Computed values

compound, space group, case, method, volume [Å^3/atom]
Ce4 Ge3 Mn4 Si1, "I4mm, No. 107", at 10 GPa, hybrid DFT (HSE06), 17.2
Ag2 Ga2 La1 Mg1, "P-3m1, No. 164", -, DFT-PBEsol, 20.5